{"compound": "FeIr₄Zn intermetallic", "space_group": "P4/mmm, No. 123", "system": "(101) surface plane, slab thickness = 10.5 Å", "method": "DFT-r2SCAN", "remark": "not the ground state; doubtful", "work function φ [eV]": 4.85}